Q: What does transition-state theory on HSE06-D3(BJ)//r²SCAN+rVV10 give for the reaction MoOF3* + H2 → MoHF3(OH)* on methylated amorphous SiO2 (a model of SiOCH), with 2.8 Si-CH3 and 1.4 OH per nm², carrying the product of O-H* + MoOF4 → O-MoOF3* + HF (1.45 nm² cell, gas at 10 Pa) (remark: not checked against measurements; one patch of a glass that a learned potential made; the adsorbed and transition states count from slightly different forms of the surface; the product can fall back, so it assumes a further step that takes 1 s; the reference surface relaxed to a lower form; the slab may have a lower form; with estimated vibrations)?
A: The log10 of the net rate per site in s⁻¹, ignoring competing reactions (150 °C) is -24.2, the log10 of the net rate per site in s⁻¹, ignoring competing reactions (250 °C) is -21.7, the log10 of the net rate per site in s⁻¹, ignoring competing reactions (350 °C) is -20.1 and the log10 of the net rate per site in s⁻¹, ignoring competing reactions (450 °C) is -19.0.